Q: What does r2SCAN meta-GGA give for a (01-12)-oriented surface of K8Na3Tl13 (R-3m) (top layer a half-occupied layer of Na, then K)?
A: The surface energy is 0.33 J/m².

Task: estimate the PBE0 result for a pair made of a F atom occupying an O lattice site and a F atom occupying an O lattice site in MgO.
Answer: binding energy (positive if they attract) (F_O(+1) + F_O(+1) → F_O–F_O(+2)) -0.45 eV

Task: estimate the r2SCAN meta-GGA result for the (111) surface of FePd7 (Fm-3m) (ending in 4 Pd over FePd3).
Answer: work function 5.06 eV

Q: What does r2SCAN meta-GGA give for the (001) surface of BaPtAuAl5 (Imm2) (ending in 2 Al over Au)?
A: The work function is 4.29 eV.